At the vdW-DF3-opt1 level, cubic Rh6Sc2B (Fm-3m, #225) shows a density of states N(E) averaged over approximately E_F ± 0.2 eV of 0.625 states/eV per atom. At the DD-RSH-CAM level, rhombohedral ZnCd5S3Se3 (R3, #146) shows a calculated smallest direct gap of 2.164 eV. According to DFT (r2SCAN), orthorhombic Tl3ClBr2 (Immm, #71) has a lattice parameter a of 4.668 Å, a b of 6.610 Å, a unit cell dimension c of 13.99 Å, a volumetric mass density of 6.220 g/cm^3 and a mean nearest-neighbor separation of 3.264 Å. According to DFT (LDA), Y6C3Se2S (C2/m) (at 3 GPa) has a calculated energy band gap of 0.00 eV. According to SevenNet-l3i5 (machine-learned potential), monoclinic NiPt2Nb (C2/m, #12) has a volume of 14.9 Å³/atom. According to hybrid DFT (HSE06), cubic BiAgLiNa (F-43m, #216) (with the lattice vectors of NaLiAgSb) has a calculated energy band gap of 0.00 eV. According to r2SCAN+rVV10, orthorhombic AlGa2B2N5 (Imm2, #44) has a volume of 8.8 Å³/atom. According to DFT-PBEsol, monoclinic Nb2H (C2/m, #12) (remark: without LO-TO splitting) has a maximum zone-center phonon frequency (no LO-TO splitting) of 1806 cm⁻¹.